Simulation summary

ordered Al0.5In0.5SiS3 (Cm, #8) was studied in MACE-MPA-0+D3(BJ) (machine-learned potential), where its lowest optical phonon frequency at Γ (imaginary shown as negative) equals 47.95 cm-1.
magnesite (magnesium carbonate) (R-3c, #167) (-1.5% biaxial strain in the (0001) plane) was studied in DFT-PBEsol, where its lowest optical phonon frequency at Γ (imaginary shown as negative) equals 211.9 cm-1.
AlLaSSe (Pm, #6) (-0.8% biaxial strain in the (001) plane) was studied in HISS, where its lowest optical phonon frequency at Γ (imaginary shown as negative) equals 126.7 cm-1.
Al3As2B2P3 (R3m, #160) (+0.75% biaxial strain in the (0001) plane) was studied in DFT-PBEsol, where its lowest optical phonon frequency at Γ (imaginary shown as negative) equals 62.14 cm-1.
CsCl-type LiPd (+1% biaxial strain in the (111) plane) was studied in DFT (r2SCAN), where its lowest optical phonon frequency at Γ (imaginary shown as negative) equals 362.5 cm-1.
Within DFT (r2SCAN), D022 Ni3V (+1.5% biaxial strain in the (001) plane) is found to have a lowest optical phonon frequency at Γ (imaginary shown as negative) of 207.9 cm-1.
SrLaAg2Si2 (strontium lanthanum silver silicide) (P-3m1, #164) was studied in hybrid DFT (HSE06), where its lowest optical phonon frequency at Γ (imaginary shown as negative) equals 80.17 cm-1.
LiTiTe2 (lithium titanium telluride) (P-3m1, #164) (on the lattice of LiScTe2) was studied in MACE-MPA-0 (machine-learned potential), where its lowest optical phonon frequency at Γ (imaginary shown as negative) equals 84.96 cm-1.
intermetallic Ta2AuAl (P4/mmm, #123) was studied in PET-OMat-S (machine-learned potential), where its lowest optical phonon frequency at Γ (imaginary shown as negative) equals 85.01 cm-1.
LaYGaSi (lanthanum yttrium gallium silicide) (F-43m, #216) was studied in PET-OMAD-S (machine-learned potential), where its lowest optical phonon frequency at Γ (imaginary shown as negative) equals 131.7 cm-1.
Within DFT-PBEsol, Pb3S4SeSn2 (R3m, #160) (-0.8% biaxial strain in the (0001) plane) is found to have a lowest optical phonon frequency at Γ (imaginary shown as negative) of 35.36 cm-1.
Within hybrid DFT (HSE06), HfSH2 (Pmn21) (on the lattice of HfSeH2) is found to have a lowest optical phonon frequency at Γ (imaginary shown as negative) of 69.82 cm-1.